When orthorhombic Zn4SSe2Te [C222, orthorhombic] is calculated with PET-OMat-S (machine-learned potential), the bulk modulus is 54 GPa.

When tetragonal TiTa4Cr5 [P4/mmm, tetragonal] is calculated with HSE06 hybrid DFT (remark: doubtful: it includes the strain energy of another functional's geometry), the formation energy is 0.53 eV per atom.

We ran SevenNet-l3i5 (machine-learned potential) on trigonal cadmium hexafluorozirconate (CdZrF6) [P-31c, trigonal] and found that its elastic constant C44 is 27.75 GPa, its Poisson's ratio (Hill average) is 0.067, its longitudinal speed of sound in a polycrystal is 3.092 km/s, its transverse speed of sound in a polycrystal is 2.107 km/s and its elastic Debye temperature is 262.5 K.

We ran SevenNet-0 (machine-learned potential) on rhombohedral Mg4RhPd2Ag [R-3m, rhombohedral] (+1.5% isotropic strain within the (11-20) plane) and found that its energy relative to the unstrained cell is 2.833 meV/atom and its mean in-plane stress, positive in tension is 1.807 GPa.